subsurface interstitial C under the ferromagnetic Co(0001) surface, most stable subsurface site within 2.15 Å of the surface, 2.1 C per nm²
functional: rev-vdW-DF2
height h of C above the top atoms of the bare surface: -0.80 Å
shortest C–Co distance: 1.82 Å
Bader effective charge of C: -0.84 e
change in the total magnetic moment of the slab: -2.4 μ_B